hexagonal gallium nitride, defect pair of Li in an interstitial position and a Mn substitutional on Ga, charge +1, spin 2, about C1 symmetry, nucleus: Ga with 4 N at 1.93 to 1.96 Å, 3.01 Å from the atom with the most spin by HSE06 (remark: the isotropic part lacks core polarization) => principal ⁶⁹Ga hyperfine value (smallest in size) 12.7 MHz, principal ⁶⁹Ga hyperfine value (middle in size) 13.5 MHz, principal ⁶⁹Ga hyperfine value (largest in size) 16.3 MHz
monoclinic gallium oxide, defect pair of a Li substitutional on Ga and a C substitutional on O, charge +1, spin 1/2, on the Ga site with 6 O at a mean 2.00 Å and the O site with 4 Ga at a mean 2.01 Å, about Cs symmetry, nucleus: Ga with 4 O at 1.82 to 1.90 Å, 2.94 Å from the atom with the most spin, mean of 2 alike by HSE06 (remark: this charge is never the stable one; the isotropic part lacks core polarization) => principal ⁶⁹Ga hyperfine value (smallest in size) 125 MHz, principal ⁶⁹Ga hyperfine value (middle in size) 126 MHz, principal ⁶⁹Ga hyperfine value (largest in size) 145 MHz
cassiterite (tin dioxide), defect pair of a Zn substitutional on Sn and a Ga substitutional on Sn, charge -2, spin 1/2, about Cs symmetry, nucleus: Ga with 6 O at 1.93 to 2.09 Å, part of the defect, 2.09 Å from the atom with the most spin by HSE06 (remark: the isotropic part lacks core polarization) => principal ⁶⁹Ga hyperfine value (smallest in size) -46.0 MHz, principal ⁶⁹Ga hyperfine value (middle in size) -46.2 MHz, principal ⁶⁹Ga hyperfine value (largest in size) -47.2 MHz
zincblende gallium arsenide, defect pair of an O substitutional on As and an As-on-Ga antisite, charge 0, spin 1/2, about C3v symmetry, nucleus: Ga with 4 As at 2.45 to 2.49 Å, 6.82 Å from the atom with the most spin, mean of 6 alike by HSE06 (remark: this charge is never the stable one; the cell is far too small for this state; the isotropic part lacks core polarization) => principal ⁶⁹Ga hyperfine value (smallest in size) 116 MHz, principal ⁶⁹Ga hyperfine value (middle in size) 117 MHz, principal ⁶⁹Ga hyperfine value (largest in size) 122 MHz
zinc-blende GaP (F-43m), Cr on Ga's site, charge -2, spin 5/2, about Td symmetry, nucleus: Ga with 4 P at 2.36 to 2.37 Å, 5.44 Å from the atom with the most spin, mean of 6 alike by HSE06 (remark: the isotropic part lacks core polarization) => principal ⁶⁹Ga hyperfine value (smallest in size) 0.90 MHz, principal ⁶⁹Ga hyperfine value (middle in size) 0.96 MHz, principal ⁶⁹Ga hyperfine value (largest in size) 1.23 MHz
rocksalt magnesium oxide, defect pair of a Mg vacancy defect and a Ga substitutional on Mg, charge +2, spin 3/2, about C2v symmetry, nucleus: Ga with 6 O at 1.97 to 2.10 Å, part of the defect, 3.58 Å from the atom with the most spin by HSE06 (remark: the isotropic part lacks core polarization) => principal ⁶⁹Ga hyperfine value (smallest in size) -1.42 MHz, principal ⁶⁹Ga hyperfine value (middle in size) -1.88 MHz, principal ⁶⁹Ga hyperfine value (largest in size) -2.06 MHz
zincblende indium phosphide, Ga substitutional on P, charge +3, spin 1/2, about Cs symmetry, nucleus: Ga with 1 P at 2.67 Å and 3 In at 2.78 to 3.02 Å, part of the defect and with the most spin by HSE06 (remark: this charge is never the stable one; the isotropic part lacks core polarization) => principal ⁶⁹Ga hyperfine value (smallest in size) -107 MHz, principal ⁶⁹Ga hyperfine value (middle in size) -355 MHz, principal ⁶⁹Ga hyperfine value (largest in size) -371 MHz
wurtzite aluminum nitride (P6_3mc, No. 186), defect pair of a Li substitutional on Al and a Ga substitutional on Al, charge 0, spin 1, about Cs symmetry, nucleus: Ga with 4 N at 1.92 to 1.95 Å, part of the defect, 3.17 Å from the atom with the most spin by HSE06 (remark: the isotropic part lacks core polarization) => principal ⁶⁹Ga hyperfine value (smallest in size) -46.3 MHz, principal ⁶⁹Ga hyperfine value (middle in size) -47.5 MHz, principal ⁶⁹Ga hyperfine value (largest in size) -49.1 MHz